DFT results

Compound; Symmetry; Theory; Remark; Result
orthorhombic MoNb₂Si₆; C222; r²SCAN; without LO-TO splitting; maximum zone-center phonon frequency (no LO-TO splitting) 418 cm^-1
cubic CuRuP; F4̄3m; HSE; -; "electronic density of states near the Fermi level (within about 0.2 eV) 0.389 states/eV per atom; mean Fermi velocity ⟨vF⟩ 7.645 10⁵ m/s"
tetragonal InSc₂LaN₄; I4/mmm; GGA-PBEsol; doubtful: the cell is unstable against strain in DFT; "elastic constant C11 230.2 GPa; elastic constant C12 110.2 GPa; elastic constant C13 127.6 GPa; elastic constant C33 318.6 GPa; elastic constant C44 -25.43 GPa"
monoclinic ordered AlTeCl₀.₅Br₀.₅; Cm; PBEsol+D3(BJ)-ATM; -; ΔHf -0.82 eV atom⁻¹